Calculated properties

An In atom (neighbours O at 2.07, 2.10, 2.14, 2.19 and 2.27 Å; nearest metal Zn at 3.02 Å; 4.21 Å from the defect) at an O vacancy (charge +1; the missing O was bonded to 1 In, 1 Ga and 1 Zn; nearest metals In at 1.8 Å, Ga at 2.2 Å, Zn at 2.2 Å, Zn at 2.8 Å and Ga at 3.0 Å) in a-InGaZnO₄ (cooling rate 3 K/ps) was studied in r²SCAN (remark: a learned potential made the glass; it may ionize in a larger cell; this form is never the stable one in HSE06), where its s contribution to the local spin moment in the PAW sphere equals 0.005 electrons, its spin-up minus spin-down p occupancy of the atom's PAW sphere equals 0.001 electrons and its n_d↑ − n_d↓ in the atom's PAW sphere equals 0.000 electrons.

Within LAK on r2SCAN geometries, an O atom (neighbours Ga at 1.85 Å (which has 4 O), Ga at 1.87 Å (4 O), Ga at 1.88 Å (3 O); 3.3 Å from the defect) at an O vacancy holding one H (charge 0; as H on metal; the missing O was bonded to 3 Ga; nearest metals Ga at 1.7 Å, Ga at 1.7 Å, Ga at 2.0 Å, Ga at 3.3 Å and Zn at 3.4 Å) in a-GaZnO (Ga:Zn = 2:1) (remark: a learned potential made the glass; this form is never the stable one in HSE06) is found to have a s contribution to the local spin moment in the PAW sphere of 0.005 electrons and a spin-up minus spin-down p occupancy of the atom's PAW sphere of 0.028 electrons.

Within LAK on r2SCAN geometries, an In atom (neighbours O at 2.12, 2.15, 2.17, 2.26 and 2.30 Å; nearest metal Ga at 3.23 Å; 1.9 Å from the defect) at an O vacancy holding one H (charge 0; as H on metal; the missing O was bonded to 3 In and 1 Zn; nearest metals In at 1.9 Å, Ga at 1.9 Å, In at 2.5 Å, In at 3.0 Å and Zn at 3.0 Å) in amorphous indium gallium zinc oxide with an atomic ratio of In:Ga:Zn = 4:1:1 (remark: a learned potential made the glass; the structure isn't a minimum in HSE06; it may ionize in a larger cell; this form is never the stable one in HSE06) is found to have a s contribution to the local spin moment in the PAW sphere of 0.041 electrons, a spin-up minus spin-down p occupancy of the atom's PAW sphere of 0.044 electrons and a n_d↑ − n_d↓ in the atom's PAW sphere of 0.010 electrons.

Within HSE06 on r2SCAN geometries, a Ga atom (neighbours O at 1.83, 1.83, 1.88 and 1.89 Å; nearest metal Zn at 2.79 Å; 4.19 Å from the defect) at an O vacancy (charge +1; the missing O was bonded to 2 In and 1 Ga; nearest metals Ga at 1.6 Å, In at 2.5 Å, In at 2.6 Å, Zn at 2.9 Å and Ga at 2.9 Å) in amorphous In-Ga-Zn oxide (In:Ga:Zn = 2:3:1) (remark: a learned potential made the glass; this form is never the stable one in HSE06) is found to have a s contribution to the local spin moment in the PAW sphere of 0.006 electrons, a spin-up minus spin-down p occupancy of the atom's PAW sphere of 0.006 electrons and a n_d↑ − n_d↓ in the atom's PAW sphere of 0.001 electrons.

An O atom (neighbours Ga at 1.85 Å (which has 3 O), Ga at 1.86 Å (4 O), Zn at 1.97 Å (4 O); 3.17 Å from the defect) at an O vacancy (charge +1; the missing O was bonded to 1 Ga and 2 Zn; nearest metals Ga at 1.9 Å, Zn at 2.1 Å, Zn at 2.5 Å, Zn at 3.2 Å and Ga at 3.3 Å) in amorphous In-Ga-Zn oxide (In:Ga:Zn = 1:1:2) was studied in HSE06 on r2SCAN geometries (remark: a learned potential made the glass; this form is never the stable one in HSE06), where its s contribution to the local spin moment in the PAW sphere equals 0.006 electrons and its spin-up minus spin-down p occupancy of the atom's PAW sphere equals 0.052 electrons.

An O atom (neighbours Ga at 1.82 Å (which has 4 O), Ga at 1.89 Å (4 O), In at 2.31 Å (4 O); 2.71 Å from the defect) at an O vacancy (charge +1; the missing O was bonded to 1 In and 2 Ga; nearest metals In at 1.2 Å, Ga at 2.6 Å, Ga at 3.1 Å, Ga at 3.3 Å and Zn at 3.4 Å) in amorphous indium gallium zinc oxide with an atomic ratio of In:Ga:Zn = 1:4:1 was studied in HSE06 on r2SCAN geometries (remark: a learned potential made the glass; this form is never the stable one in HSE06), where its s contribution to the local spin moment in the PAW sphere equals 0.011 electrons and its spin-up minus spin-down p occupancy of the atom's PAW sphere equals 0.056 electrons.

Within LAK on r2SCAN geometries, an In atom (neighbours O at 2.07, 2.15, 2.20, 2.20, 2.24 and 2.29 Å; nearest metal In at 3.00 Å; 3.66 Å from the defect) at an O vacancy (charge +1; the missing O was bonded to 2 In and 2 Zn; nearest metals In at 1.8 Å, Zn at 2.3 Å, Zn at 2.6 Å, In at 2.6 Å and Zn at 3.3 Å) in a-InZnO (In:Zn = 2:1) (remark: a learned potential made the glass; it may ionize in a larger cell; this form is never the stable one in HSE06) is found to have a s contribution to the local spin moment in the PAW sphere of 0.003 electrons, a spin-up minus spin-down p occupancy of the atom's PAW sphere of 0.003 electrons and a n_d↑ − n_d↓ in the atom's PAW sphere of 0.001 electrons.

An In atom (neighbours O at 2.05, 2.14, 2.20, 2.26 and 2.32 Å; nearest metal In at 3.29 Å; 3.48 Å from the defect) at an O vacancy (charge +1; the missing O was bonded to 3 In; nearest metals In at 2.3 Å, In at 2.4 Å, In at 2.8 Å, In at 3.0 Å and In at 3.2 Å) in a-InZnO (In:Zn = 5:1) was studied in r²SCAN (remark: a learned potential made the glass; it may ionize in a larger cell; this form is never the stable one in HSE06), where its s contribution to the local spin moment in the PAW sphere equals 0.005 electrons, its spin-up minus spin-down p occupancy of the atom's PAW sphere equals 0.000 electrons and its n_d↑ − n_d↓ in the atom's PAW sphere equals 0.000 electrons.

Within HSE06 on r2SCAN geometries, a Ga atom (neighbours O at 1.84, 1.85, 1.90 and 2.00 Å; nearest metal In at 3.03 Å; 1.97 Å from the defect) at an O vacancy (charge +1; the missing O was bonded to 1 In and 2 Ga; nearest metals Ga at 2.0 Å, In at 2.1 Å, Ga at 2.6 Å, Ga at 2.9 Å and In at 3.6 Å) in a-InGaO (In:Ga = 2:1) (remark: a learned potential made the glass; the structure isn't a minimum in HSE06; it may ionize in a larger cell; this form is never the stable one in HSE06) is found to have a s contribution to the local spin moment in the PAW sphere of 0.029 electrons, a spin-up minus spin-down p occupancy of the atom's PAW sphere of 0.025 electrons and a n_d↑ − n_d↓ in the atom's PAW sphere of 0.011 electrons.

Within LAK on r2SCAN geometries, a Zn atom (neighbours O at 1.93, 1.93, 1.99 and 2.04 Å; nearest metal Zn at 2.69 Å; 2.54 Å from the defect) at interstitial H (charge 0; as H on metal; nearest metals Zn at 1.7 Å, Zn at 2.1 Å, Zn at 2.5 Å, Zn at 2.8 Å and Zn at 3.1 Å) in a-InZnO (In:Zn = 1:3) (remark: a learned potential made the glass; the structure isn't a minimum in HSE06; this form is never the stable one in HSE06) is found to have a s contribution to the local spin moment in the PAW sphere of -0.002 electrons, a spin-up minus spin-down p occupancy of the atom's PAW sphere of -0.002 electrons and a n_d↑ − n_d↓ in the atom's PAW sphere of 0.005 electrons.

A Ga atom (neighbours O at 1.82, 1.88 and 1.89 Å; nearest metal Zn at 3.16 Å; 1.81 Å from the defect) with the most spin in its sphere at an O vacancy (charge +1; the missing O was bonded to 2 Ga and 1 Zn; nearest metals Ga at 1.8 Å, Zn at 2.1 Å, Ga at 2.6 Å, Zn at 3.2 Å and Ga at 3.5 Å) in a-GaZnO (Ga:Zn = 1:1) was studied in r²SCAN (remark: a learned potential made the glass; this form is never the stable one in HSE06), where its s contribution to the local spin moment in the PAW sphere equals 0.117 electrons, its spin-up minus spin-down p occupancy of the atom's PAW sphere equals 0.116 electrons and its n_d↑ − n_d↓ in the atom's PAW sphere equals 0.005 electrons.

Within HSE06 on r2SCAN geometries, a Zn atom (neighbours O at 1.98, 1.98, 1.99 and 2.06 Å; nearest metal Zn at 2.86 Å; 1.88 Å from the defect) at an O vacancy (charge +1; the missing O was bonded to 2 Ga and 2 Zn; nearest metals Ga at 1.8 Å, Zn at 1.9 Å, Ga at 2.4 Å, Zn at 2.4 Å and Ga at 3.5 Å) in amorphous indium gallium zinc oxide with an atomic ratio of In:Ga:Zn = 1:3:6 (remark: a learned potential made the glass; this form is never the stable one in HSE06) is found to have a s contribution to the local spin moment in the PAW sphere of 0.003 electrons, a spin-up minus spin-down p occupancy of the atom's PAW sphere of 0.005 electrons and a n_d↑ − n_d↓ in the atom's PAW sphere of 0.007 electrons.